First-principles data

the reaction Ti(CH3CH(CH3)O)2* + H* → Ti(CH3CH(CH3)O)* + CH3CH(CH3)OH* on Al-terminated γ-TiAl(110)
functional: r2SCAN+rVV10//rev-vdW-DF2
remark: the same calculation in rev-vdW-DF2 missed its lab check; the energy of spin polarization is rev-vdW-DF2's; the saddle is only one stage's, and another may be higher; DFT didn't follow the whole path; the slab's lower magnetic state isn't used
barrier height from the separately adsorbed reactants: 2.59 eV

HF on amorphous Si3N4 bearing NH2 and NH at 4.3 and 4.3 per nm², respectively, undissociated, 0.86 molecules/nm²
functional: r2SCAN+rVV10
remark: one small patch, and a learned potential made the glass; the surface is metastable, as it has a lower form
surface deformation energy: 0.10 eV
deformation energy of the adsorbate: 0.20 eV
adsorbate-slab interaction energy, excluding deformation energies: -1.30 eV
dispersion component of the adsorption energy from the nonlocal correlation functional: -0.10 eV
zero-point vibrational energy difference upon adsorption: 0.06 eV
highest harmonic vibrational frequency of the adsorbate: 2340 1/cm

isolated Ga atom on substrate-free 1H-MoSe2 single layer with a through-thickness Se divacancy, one Se atom missing from each face at the same lateral site, adatom at its adsorption site, supercell with 79 sheet atoms
functional: r2SCAN+rVV10
HOMO level, with the atom-side vacuum level as zero: -4.99 eV
absolute LUMO level on the vacuum scale, atom side: -4.45 eV

amorphous multicomponent oxide with In, Ga and Zn cations in a mole ratio of 3:1:1, H atom (of a hydroxyl; nearest O at 1.009 and 1.69 Å; its O has In at 2.20 Å (which has 5 O), In at 2.21 Å (6 O), In at 2.38 Å (6 O)) at interstitial H (charge +1; as a hydroxyl; nearest metals In at 2.6 Å, In at 2.6 Å, In at 2.8 Å, In at 2.9 Å and In at 3.1 Å)
functional: r2SCAN meta-GGA
remark: such values missed their lab check, which had only other elements; a learned potential made the glass
nuclear quadrupole coupling constant C_Q of ²H: 0.178 MHz
EFG tensor asymmetry: 0.03

B3 AlP, tin-for-phosphorus substitution
functional: HSE06 hybrid DFT
remark: a charge may not be stable; not checked against measurements
highest stable charge state: 2 e

a single Pt adatom on one layer of pseudomorphic Ag on Pt(111)
functional: r2SCAN+rVV10
remark: this method missed its lab check on metal adatoms; the slab's magnetism may be an artefact; the added element's arrangement is assumed
adatom binding energy relative to the free atom (negative = bound): -4.025 eV

atomic H adsorbed on fluorinated β-Ga2O3(010), with 2.9 terminal F and 8.7 bridging F per nm², surface coverage 0.73 /nm²
functional: r2SCAN+rVV10
remark: a self-trapped state could be lower; the gap nearly closes, so it's sensitive to the cell and method; the surface is metastable, as it has a lower form
minimum H-O distance between adsorbate H and surface O: 0.97 Å

wurtzite AlN with Mg on 8.33% of the cation sites and Si on 8.33% of the cation sites, (0001) film at +2% biaxial strain, one quasi-random Al40Mg4Si4N48 cell
functional: r2SCAN+rVV10
mass density: 3.166 g cm⁻³
effective polar phonon frequency perpendicular to c: 629 1/cm
effective polar-mode frequency along the c-axis: 589 1/cm

Ga-Zn-O in the amorphous phase (Ga:Zn at. ratio 1:2), O atom (bonded to 4 Zn; 2.43 Å from the defect) at interstitial H (charge +1; as a hydroxyl; nearest metals Zn at 2.3 Å, Zn at 2.4 Å, Ga at 2.5 Å, Zn at 2.5 Å and Zn at 2.6 Å)
functional: r2SCAN meta-GGA
remark: not checked against measurements; a learned potential made the glass; without the cell's charged background, about 0.2 eV higher per unit of positive charge; with the core hole its sign may differ
initial-state O 1s core-level shift (CLS) from the mean O binding energy in the defect-free film: -0.37 eV
initial-state chemical shift of the O 1s XPS binding energy from the same atom's defect-free value: 0.07 eV

a free-standing (011) film of 6 cation layers cut from polar orthorhombic (Pca21) HfO2, polar axis c, with 1 × (OH⁻ added on the positive face and H⁺ added on the negative face) per 37 Å² cell
functional: HSE06 on r2SCAN+rVV10 geometries
remark: not checked against measurements
surface formation energy (mean of both faces, relative to the crystal and free H2O at 0 K): 1.13 J/m^2
excess energy over the bulk monoclinic (P21/c) polymorph and free H2O molecules at 0 K: 509.8 meV per cation
parent-crystal ΔE vs. bulk monoclinic (P21/c): 72.4 meV per cation
adsorption energy ΔE_ads of H2O on the bare slab, normalized per pair of surface charges added (negative if stabilizing): -3.075 eV

ZrO2, tetragonal, S.G. P42/nmc, cation sites 3.12% Y and 3.12% V, 0 GPa, Zr30YVO64 quasirandom supercell, single configuration
functional: r2SCAN+rVV10
mass density: 6.012 g cm⁻³
ω_eff of the polar phonons: 230 1/cm

the aqueous cleavage of the Si-Si bond of SiF-Si at a corner of a ten-atom cage cut from silicon and capped with H, as on a (111) face (a cluster model of silicon) by water, 3 further explicit waters, in pure water, an alternative to the lowest path found, associative path
functional: ωB97M-V/C-PCM//B3LYP-D4
remark: this method missed its lab check; rough, as a constrained structure stands in for a saddle
activation free energy at 25 °C (largest rise from the reactants or any earlier minimum): 126.9 kJ mol⁻¹

second transition state in the aqueous oxidation of the Si-Si bond of SiF-Si under the dimer of a nine-atom cage cut from Si(100) and capped with H (a cluster model of silicon) by peracetic acid, 3 further explicit waters, etchant at 1 mol/L, multistep oxidation; at this point: Si-O forms, Si-Si breaks, O-O breaks and H transfer
functional: B3LYP-D4/C-PCM
distance between the central Si and the leaving Si: 2.438 Å
magnitude of the imaginary vibrational frequency: 126 1/cm

clean tungsten (110) surface, reaction SiMe2(nOct)(NMe2) → C12H28NSi* + H* (by C-H scission; SiMe2(nOct)(NMe2) = (dimethylamino)dimethyl(octyl)silane), cell footprint 1.48 nm²
functional: optB88-vdW//r2SCAN+rVV10
remark: r2SCAN+rVV10 missed its lab check on barriers; crowded by its periodic images
reaction barrier from the adsorbed state: 0.42 eV
apparent barrier (transition state vs. separated reactants): -1.64 eV

hydroxylated α-cristobalite SiO2(101) with 4.9 single silanols per nm², reaction O-Hf(OMe)3* + H2O → O-Hf(OH)(OMe)2* + MeOH (co-reactant's ligand exchange; following O-H* + Hf(OMe)4 → O-Hf(OMe)3* + MeOH; the grafted Hf is bonded to one O and one OH of the surface), cell cross-section 1.63 nm² parallel to the surface
functional: r2SCAN+rVV10
Bader charge of reacting Hf (TS): 2.71 e
Bader charge of reacting H (TS): 0.62 e

amorphous HfO2 with one added Cu atom, charge state +1, averaged over cells
functional: DD-PBE0 on r2SCAN geometries
remark: not checked against measurements; a learned potential made the glass; a lower path may be missing
effective migration barrier over 10 Å, measured from the lowest site: 2.36 eV

InN(0001) 2×2 (N adatoms, H-covered), reaction H* + H* → H2(g) (recombinative desorption) at an adatom and the nearest rest atom (N-H and In-H), cell cross-section 1.30 nm² parallel to the surface
functional: rev-vdW-DF2//r2SCAN+rVV10
remark: r2SCAN+rVV10 missed its lab check on barriers
forward activation energy: 2.53 eV
ΔE‡_rev (adsorbed products): 0.30 eV

CoAl(110) slab with one Hf atom substituted at the Co site 2.1 Å below its Al/Co-terminated surface
functional: rev-vdW-DF2
vertical offset of Hf above the highest atoms of the clean substrate: -1.67 Å
off-site displacement of Hf: 0.47 Å
nearest-neighbor Hf–Co distance: 2.45 Å
nearest-neighbor Hf–Al distance: 2.65 Å
Hf Bader charge: 0.85 e
greatest distance moved by a host atom: 0.61 Å

the gas-phase ion-pair formation e⁻ + RhCp(py) → RhCp⁻ + pyridine⁺ + e⁻, py: pyridine
functional: r2SCAN-D4//ωB97X-D3(BJ)
remark: not checked against measurements
thermodynamic threshold energy at 0 K: 10.32 eV

bare C54 TiSi2(001) surface, reaction [C5H4N]* + MoO2Cl2 → Cl* + [C5H4N]MoO2Cl* at a full inhibitor layer of pyridine (bound by pyridine → C5H4N* + H*; 3.8 per nm²), supercell area 1.57 nm², p_gas = 10 Pa
functional: transition-state theory on rev-vdW-DF2//r2SCAN+rVV10
remark: not checked against measurements; from a constrained structure, not a true saddle; the adsorbed precursor is ionized, so this holds only at about one per cell; the product can fall back, so it assumes a further step that takes 1 s; the slab has a lower form; with estimated vibrations
log10(net TOF / s⁻¹) at 250 °C, without competing reactions: -14.0
log10(net TOF / s⁻¹) at 400 °C, without competing reactions: -14.0
log10(net TOF / s⁻¹) at 550 °C, without competing reactions: -14.0

adsorbate-free Rh(111), N atom (bonded to 2 C and Hf, and to Rh of the surface; one of 3 alike) of intact adsorbed Hf(NMe2)4, at a coverage of 1.01/nm²
functional: r2SCAN ΔSCF on r2SCAN+rVV10 geometries
remark: not checked against measurements
BE(N 1s) + Φ(adsorbate-free surface) − BE(N 1s, N bonded to 2 C and Hf in Hf(NMe2)4 gas): 0.73 eV
initial-state term of the nitrogen 1s core-level shift (CLS) after adding the adsorbate-free surface's work function, taking nitrogen bonded to 2 C and Hf in an isolated Hf[N(CH₃)₂]₄ molecule as zero: 3.10 eV
final-state (screening) part of the N 1s shift (relative to N bonded to 2 C and Hf in gaseous Hf(NMe2)4, after adding the adsorbate-free surface's work function): -2.37 eV

SiC (space group P63mc, hexagonal), substitutional N on the Si site at the (3,1) single Shockley stacking fault on the (0001) plane, 4H structure, Zhdanov symbol written toward the silicon face, +1 charge state, energy zero at its cubic site in the bulk on the lower-energy side of the polar stacking fault
functional: PBEsol on rescaled r2SCAN geometries (VASP)
remark: not checked against measurements; uncertain by about 0.005 eV from the potential step across the fault
site energy E_site in cubic (ABC) stacking at a distance of 0.9 Å from the central plane of the fault in the anion-face direction: 0.074 eV
E_site at d = 1.6 Å from the fault center (cation-face side, hexagonal layer): 0.146 eV
site energy E_site in cubic (ABC) stacking at a distance of 3.5 Å from the central plane of the fault in the anion-face direction: -0.014 eV

CHNH on Ru(10-11)
functional: rev-vdW-DF2
nearest surface Ru distance from adsorbate C: 2.09 Å
nearest surface Ru distance from adsorbate N: 2.08 Å
C–H bond length in the adsorbate: 1.10 Å
C–N bond length in the adsorbate: 1.40 Å
N–H bond length in the adsorbate: 1.03 Å

gaseous FeF2(CO), name: carbonyldifluoroiron
functional: ωB97M-V//ωB97X-D3(BJ)
remark: spin-contaminated
Fe 3d AO contribution to the excess-electron MO (optimized anion): 40 %
C 2p AO contribution to the excess-electron MO (optimized anion): 31 %
O 2p AO contribution to the excess-electron MO (optimized anion): 18 %
F 2p AO contribution to the excess-electron MO (optimized anion): 7 %
residual weight of the relaxed anion's extra-electron orbital after projecting out the occupied free-atom shells: 4 %
rms radius of the added electron's orbital at the anion equilibrium geometry: 1.6 Å

reaction [Ga(H2O)6]³⁺ + C6H4O2²⁻ ⇌ [Ga(C6H4O2)(H2O)4]⁺ + 2 H2O in aqueous solution, ligand, in any protonation state: catecholate
functional: r2SCAN-D4/SMD//B3LYP-D4 with 12 explicit outer waters
remark: the same calculation in ωB97M-V/SMD missed its lab check; the method's mean absolute error on like measurements is 1.9 log units
common logarithm of the equilibrium binding constant at 25 °C: 20.0

AlN (wurtzite, compensated vacancies, cation sites 4.17% vacant, N sites 4.17% vacant), fully relaxed Al46N46 supercell
functional: DFT-LDA
remark: the same calculation in r2SCAN+rVV10 missed its lab check
high-frequency relative permittivity ε∞ perpendicular to c: 4.47
ε∞ (E ∥ c): 4.63

pristine RuAl (110) facet, intact adsorbed CF2, at a coverage of 1.00/nm²
functional: r2SCAN on r2SCAN+rVV10 geometries
remark: at best metastable, as a reacted form is lower
Φ_(surface+adsorbate): 5.10 eV

reaction Ni(CH2CHCH2)(Cp)* → Ni(cyclo[CCHCHCHCH])(CH2CHCH2)* + H* on Ni(111)
functional: optB88-vdW//rev-vdW-DF2
remark: the same calculation in rev-vdW-DF2 missed its lab check
activation barrier relative to the adsorbed reactant: 0.53 eV
energy of the activated complex relative to the reactant in the gas phase: -0.50 eV

scandium–osmium neutral-atom pair in isolation, energies in the center-of-mass system, collision at zero impact parameter, lowest state found
functional: scalar-relativistic MP2
remark: not checked against measurements; lacks spin-orbit coupling, which matters here; far from CCSD(T), as second order isn't enough
minimum interatomic separation R_min in a collision at 1 eV: 1.527 Å
minimum interatomic separation R_min in a collision at 3 eV: 1.490 Å
minimum interatomic separation R_min in a collision at 10 eV: 1.398 Å
minimum interatomic separation R_min in a collision at 30 eV: 1.256 Å

gaseous Fe(CO)4(CNMe), name: tetracarbonyl(methyl isocyanide)iron
functional: ωB97M-V without VV10//ωB97X-D3(BJ)
permanent dipole moment (PDM): 5.67 D

a free-standing (001) film of 6 cation layers cut from polar orthorhombic (Pca21) Hf0.5Zr0.5O2, polar axis c, Hf and Zr in alternate planes, 1×2 cell, with 3 × (OH⁻ added on the positive face and H⁺ added on the negative face) per 53 Å² cell
functional: r2SCAN+rVV10
remark: not checked against measurements
average bond length d_avg in cation layer 1 counted from the face on the positive side of the polarization: 2.100 Å
average bond length d_avg in cation layer 2 counted from the face on the positive side of the polarization: 2.138 Å
average bond length d_avg in cation layer 3 counted from the face on the positive side of the polarization: 2.138 Å
average bond length d_avg in cation layer 4 counted from the face on the positive side of the polarization: 2.139 Å
average bond length d_avg in cation layer 5 counted from the face on the positive side of the polarization: 2.137 Å
average bond length d_avg in cation layer 6 counted from the face on the positive side of the polarization: 2.100 Å

F⁻-mediated Ge–Ge scission of GeH(SiH3)2-GeH3 (a cluster representing SiGe) in aqueous medium, 3 extra explicit H2O, [etchant] = 1 M, direct route, no adduct
functional: r2SCAN-D4/SMD//B3LYP-D4
remark: this method missed its lab check; ωB97M-V's barriers for Ge and SiGe are far above those from measured etch rates
activation free energy at 25 °C (largest rise from the reactants or any earlier minimum): 155.1 kJ mol⁻¹
base-10 logarithm of the per-bond Eyring rate in s⁻¹ at 25 °C and an etchant concentration of 1 mol L⁻¹: -14.4